DFT results

Calculations on Pb_Zr (site 1 of 3) in Zr5HfN6 (space group P-6m2) (1 in 20) with HSE12 yield an average DOS within approximately ±0.4 eV of the Fermi level of 0.192 states/eV per atom.

With r2SCAN, we obtain for the (100) surface of SrPdCuAsSb (space group P4/nmm) (9.0 Å film) a vacuum work function of 4.1 eV.

With HSE06, we obtain for Ne_i^× in OsBaTeO6 (space group P312) (27-atom cell) a calculated energy of the lowest unoccupied state relative to the highest occupied state of 1.278 eV, a total magnetic moment per cell of 6 μ_B and a largest single-site spin moment (m_max) of 1.581 μ_B.

Calculations on MoWS2Te2 (space group P2/m) with r2SCAN+D3(BJ)-ATM yield a mean atomic volume of 22 Å3/atom.

With r2SCAN, we obtain for Al6Au3Sr2(10-10) surface (space group P-62m) (6.9 Å film) (remark: doubtful) an average DOS within approximately ±0.2 eV of the Fermi level of 0.564 states/eV per atom.

With WC, we obtain for CdHgZn2Se4 (space group Pm) (remark: doubtful: it includes the strain energy of another functional's geometry) an enthalpy of formation of -0.5 eV atom⁻¹.

With vdW-DF-cx, we obtain for Sn3Ag7 (space group C2/m) (remark: doubtful: it includes the strain energy of another functional's geometry) an enthalpy of formation of 0.0 eV atom⁻¹.

With HISS, we obtain for SnInZn(110) surface (space group F-43m) (18.6 Å film) a calculated electronic band gap of 0.0 eV.

With HSE06, we obtain for Gd3CoAlS7 (space group P63) a calculated widest DOS gap near the Fermi level E_F of 1.492 eV, a calculated energy of the lowest unoccupied state relative to the highest occupied state of 0.152 eV and a largest single-site spin moment (m_max) of 7.025 μ_B.

Calculations on Hg8CdMgS8Se2 (space group C2) with optPBE-vdW yield a calculated electronic band gap of 0.0 eV.

With HSE06, we obtain for a slab model of the (11-20) surface of BiSn3LiTe5 (about 9 Å thick (on the ordered crystal's own axes), with Ge for the outermost Sn) a calculated electronic band gap of 0.8 eV.

Calculations on CoCaF4(001) surface (space group I41/a) (8.2 Å film) with r2SCAN+rVV10 yield an IP of 5.8 eV.